First-principles data

tetragonal InYTe₂ [P4/mmm] | RPA@r2SCAN | enthalpy of formation -1.0 eV per atom
hexagonal HfCuSi [P6₃/mmc] | r2SCAN-L | enthalpy of formation -0.5 eV per atom